Computed values

formula & space group & method & result \\
\hline
Ra$_{3}$Si$_{6}$O$_{9}$N$_{4}$ & P3, no. 143 & HSE & calculated minimum vertical gap between the valence and conduction bands 5.91 eV; calculated E$_{g}$ (with SOC) 5.65 eV; calculated E$_{g}$^dir (with SOC) 5.85 eV \\
AuSb$_{5}$ & C2/m, no. 12 & r2SCAN+rVV10 & 450 nm reflectance 84 %; 550 nm reflectance 86 %; 633 nm reflectance 86 %; 650 nm reflectance 87 % \\
Ag4Au5Ge & P4/mmm & r²SCAN & formation energy from the elements 0.00 eV per atom \\
Ba$_{3}$Pb$_{2}$PaO$_{9}$ & P$\bar{3}$m1, no. 164 & r²SCAN & average Bader charge of Ba 1.61 e; average Bader charge of Pb 1.91 e; average Bader charge of Pa 2.88 e; average Bader charge of O -1.28 e \\